First-principles data

clean Cu(100) single-crystal surface, ordered monolayer of the phosphonic acid C12H27O3P (R-PO(OH)2 → RPO3H* + ½ H2, R = dodecyl), molecules packed at 3.94 per nm², 1 to a cell | rev-vdW-DF2 (remark: not checked against measurements) | reaction energy per molecule (from the uncoated surface and the gas, negative if favourable) -2.52 eV | reaction energy per area (from the uncoated surface and the gas, negative if favourable) -9.9 eV/nm² | work function of the uncoated surface 4.84 eV